Computed values

PBEsol on r2SCAN+rVV10 geometries predicts that the Pt(111)/wz-Al0.67Sc0.33N(0001)/Pt(111) heterostructure under short-circuit conditions (8 cation planes thick, ordered alloy with zigzag chains of the rarer cation, fcc Pt strained to fit the film, abrupt single-domain model, with 1/3 H added for each outermost cation at its top interface, polarized away from the top interface) (remark: not checked against measurements; includes any change in the interface's reconstruction) has an energy change from the stoichiometric interface (relative to H2 at 0 K, uncorrected) of -0.58 eV per H added.

PBEsol with a finer k-mesh on r2SCAN+rVV10 geometries gives the Al(111)/wz-Al0.67Sc0.33N(0001)/Al(111) heterostructure under short-circuit conditions (8 cation planes thick, ordered alloy with zigzag chains of the rarer cation, fcc Al strained to fit the film, abrupt single-domain model, with 1/3 H added for each outermost cation at its top interface, polarized away from the top interface) (remark: not checked against measurements; an electrode reconstructed; an electrode reconstructed in the reference capacitor; includes any change in the interface's reconstruction) an energy change from the stoichiometric interface (relative to H2 at 0 K, uncorrected) of 0.07 eV per H added.

PBEsol with a finer k-mesh on r2SCAN+rVV10 geometries predicts that a shorted capacitor of polar (Pca21) Hf0.5Zr0.5O2 (001) between Mo(110) electrodes (8 cation planes thick, ordered alloy, bcc Mo strained to fit the film, abrupt single-domain model, polarization counted from cubic fluorite, with 1/2 H added for each outermost cation at its top interface, polarized toward the top interface) (remark: not checked against measurements; includes any change in the interface's reconstruction) has an energy change from the stoichiometric interface (relative to H2 at 0 K, uncorrected) of -0.77 eV per H added.

LDA on r2SCAN+rVV10 geometries predicts that a shorted capacitor of polar (Pca21) Hf0.5Zr0.5O2 (111) between Ru(0001) electrodes (6 cation planes thick, ordered alloy, hcp Ru strained to fit the film, abrupt single-domain model, polarization counted from cubic fluorite, with 1/2 H added for each outermost cation at its top interface, polarized away from the top interface) (remark: not checked against measurements; includes any change in the interface's reconstruction) has an energy change from the stoichiometric interface (relative to H2 at 0 K, uncorrected) of -0.45 eV per H added.